Sr4Co3O9 in Imm2 / r2SCAN+U (remark: the magnetic order is undecided) / highest magnetic moment on any atom 2.52 μ_B / saturation magnetic polarisation J_s 0.06 T / energy gain of the FM state over the most stable alternative spin configuration -3 meV per magnetic atom
AuGaO2 in I41/a / r2SCAN+rVV10 / average volume per atom 13.8 Å³ per atom
ZrVF6 in Fm-3m / PBE+U (remark: without LO-TO splitting) / highest Γ-point phonon frequency 611 cm^-1
BaMgMo2O8 in C2/c / hybrid DFT (HSE06) / formation enthalpy -2.45 eV per atom
NaTl2LaF6 in C2/c / r2SCAN+rVV10 / calculated direct band gap 4.48 eV
scheelite-type BaWO4 / G0W0 with spin-orbit coupling / calculated bandgap energy 7.25 eV
Rb2OsO4 in P-62m / hybrid DFT (HSE06) / HSE06 band gap 2.48 eV
LaInO3 in Cmcm / DFT (r2SCAN) / net magnetic moment μ 0.00 Bohr magnetons per atom